PdPtSb2 (P-3m1) | r²SCAN | lattice parameter along the a axis 4.133 Å | c lattice constant 5.619 Å
ScNbSi(100) surface (I4/mmm), 5.7 Å film | HISS | theoretical E_gap 0.00 eV
PbMn2Br6, Te at the Br position (next to 3 Mn) in a sheet, 1 in 18 | BEEF-vdW | net spin magnetic moment per cell 29 μB | largest local spin magnetic moment μ_spin 4.460 μB
wolframite-type magnesium molybdate(010) surface (P2/c), 5.7 Å film | GGA-PBEsol | ionization potential 7.04 eV
GeCu2O4 (C2/c), Nb at the Ge position, 1 in 4 | r²SCAN | lattice parameter along the a axis 7.952 Å | b-axis length 7.938 Å | c lattice constant 6.359 Å | mean distance between the dopant and its 4 nearest neighbours 1.862 Å | volume change per atom 3.277 %
LaY3Hf3ZrO14 (R-3m) | r²SCAN | V/N 13.3 Å³/atom
Nb2VAu (P4/mmm) | r²SCAN | V/N 16.7 Å³/atom
calcium chloride (CaCl2) (P42/mnm), (101) surface, 13.9 Å film | PET-OMAD-S (machine-learned potential) (remark: doubtful: the cells may differ in a second way, such as a distortion that only some of them made, so their differences needn't come from the stated change) | E_surf 0.30 J/m²
NbRh4Al5 (P4/mmm) | PET-MAD-S 1.6 (machine-learned potential) | bulk elastic modulus 169 GPa
Hf3RuPd2, film with its surfaces parallel to the (110) planes, about 9 Å thick | r²SCAN | work function 4.04 eV
PdCu2In (P4/mmm), neutral Cu vacancy, 32-atom cell, from the pure elements | GGA-PBEsol | ΔEf 0.53 eV
ScCu3Ga2 (P63/mmc), Mn at the Sc position, 1 in 6 | r²SCAN | lattice parameter along the a axis 4.133 Å | c lattice constant 11.59 Å | mean distance between the dopant and its 14 nearest neighbours 2.852 Å | volume change per atom -0.861 %
Mn2PtGe (P4/mmm), Zn at the Ge position, 1 in 8 | r²SCAN | substitution energy E_sub -0.27 eV
Li2CdGeSe3Te (Cm) | r²SCAN | V/N 26.0 Å³/atom
Zr6Ru5Pd (Immm) | HISS | theoretical E_gap 0.00 eV
B1 zinc oxide, vanadium at the Zn position, 3.7% V | BLYP (remark: doubtful: the moment doesn't fit the electron count, so bands are partly filled on this k-mesh) | net spin magnetic moment per cell 2.741 μB | largest local spin magnetic moment μ_spin 2.494 μB